Computed values

Compound & Space group & System & Method & Remark & Result \\
\hline
Rh(211) with adsorbed CH$_3$C(O)$_2$CHC(CH$_2$)O & - & - & r²SCAN+rVV10//rev-vdW-DF2 & the same calculation in rev-vdW-DF2 missed its lab check; the slab's lower magnetic state isn't used & formation energy taking CH$_4$(g), H$_2$O(g) and H$_2$(g) as reference states 4.78 eV \\
O-site F dopant in a-InGaZnO$_4$ & - & at an O site originally bonded to Zn at 1.92 Å, Zn at 1.95 Å, In at 2.09 Å, Zn at 2.22 Å, Fermi level at the conduction band minimum, against ½F2 and ½O2 & HISS & a learned potential made the glass; not checked against measurements; one site in one model & charged-state formation energy (q = +1) -0.81 eV \\
B* on Al/Sc-terminated Al$_3$Sc(111) & - & - & RPBE//rev-vdW-DF2 & the same calculation in rev-vdW-DF2 missed its lab check; the surface itself rearranges; an adsorbed atom has sunk below the surface & formation energy with BH$_3$(g) and H$_2$(g) as reference states -0.06 eV \\
interstitial oxygen in amorphous indium gallium zinc oxide (In:Ga:Zn = 3:2:1) & - & at a site where it rests at charge 0 as a peroxide ion, with O bonded to Ga at 1.93 Å, In at 2.28 Å, and O bonded to In at 2.25 Å, Fermi level at the conduction band minimum, against ½O2 & HSE06 (relaxed in HSE06) & a learned potential made the glass; not checked against measurements, and a related check on crystals missed; one site in one model; includes a lasting rearrangement of the glass & charged-state formation energy (q = 0) 0.68 eV \\
one added water molecule (whole or as two hydroxyls) in amorphous In-Zn oxide (In:Zn = 1:1) & - & at a site beside a void where it rests at charge 0 as two hydroxyls, with O bonded to In at 2.12 Å, Zn at 2.16 Å, Zn at 2.29 Å, and O bonded to Zn at 2.04 Å, In at 2.29 Å, In at 2.33 Å, Fermi level at the conduction band minimum, against water vapour & HISS & a learned potential made the glass; not checked against measurements, and a related check on crystals missed; without dispersion; one site in one model; includes a lasting rearrangement of the glass & charged-state formation energy (q = 0) -0.75 eV \\
W(110) with adsorbed W(C$_2$H$_5$)F & - & - & RPBE//rev-vdW-DF2 & the same calculation in rev-vdW-DF2 missed its lab check & E$_f$ (vs. W(s), CH$_4$(g), HF(g), H$_2$(g)) 0.76 eV \\
CMo$_2$ & Pbcn & neutral missing Mo atom, rich limits set by the pure elements or spontaneous vacancies, ignoring other compounds & PBEsol on r²SCAN geometries & not checked against measurements & energy of formation at Mo-rich chemical potentials 2.93 eV; energy of formation at C-rich chemical potentials 2.63 eV \\
Ru(10$\bar{1}$1) with adsorbed CCHCH(O)CCC & - & - & rev-vdW-DF2 & this method missed its lab check & formation energy taking CH$_4$(g), H$_2$O(g) and H$_2$(g) as reference states 6.51 eV \\